Computed values

With an optimally tuned hybrid (PBE-based, with a spin-orbit correction), we obtain for BaAg2GeS4 (I222) a calculated lowest direct band gap minus fundamental band gap from the optimally tuned hybrid of 0.12 eV.

Calculations on pyrite-type cobalt phosphosulfide with r2SCAN+rVV10 yield a mean atomic volume of 13.1 Å³/atom.

With PBE0, we obtain for LiAc2TaO6 (R-3) a calculated energy band gap of 6.66 eV.

With DFT (PBEsol), we obtain for ScZrRe3Al (P6_3mc) a rigidity modulus of 87 GPa and an E of 230 GPa.

With r2SCAN meta-GGA, we obtain for CaHf2N2 (R-3m) a ρ_calc of 9.22 g/cm³, a formation energy ΔEcp relative to the most competing phases of 132 meV per atom, a cohesive energy of the solid of 6.28 eV/atom and a total density of states (TDOS) at EF of 0.54 per eV per atom.

With r2SCAN meta-GGA, we obtain for Ni3GaSn2 (P6/mmm) an enthalpy of formation of -0.24 eV/atom.

With HSE06+D3, we obtain for Bi2Si3S9 (P63/m) an enthalpy of formation of -0.48 eV/atom.

Calculations on the (21-34) surface of Y3AlO6 (R-3) with r2SCAN meta-GGA yield a γ_surf of 1.34 J m-2.

With r2SCAN+rVV10 (on a learned potential's structures, which DFT didn't relax again where its forces were small, with any size correction from that potential's own relaxations), we obtain for InCl (P4/nmm) (ion: Cl, by: vacancy, directions: 3) an Em (Cl vacancy, 3D) of 0.23 eV.

Calculations on PrCrN3 (C2/c) with MS2 yield a ρ_calc of 5.11 g/cm³.

With r2SCAN meta-GGA, we obtain for Cu2ZnSnSe2S2 (Fmm2) a compression modulus of 70 GPa.

Calculations on Ba3ZnO4 (R-3c) with HSE06 hybrid DFT yield a calculated direct band gap of 3.50 eV.